DFT results

Al2Ge2O7 (space group C2/c, No. 15) by r2SCAN for the defects, against the other code's G0W0 band edges → p-type doping limit above the G0W0 VBM 2.82 eV, n-type dopability limit EC − EF (EC from one-shot GW) 1.69 eV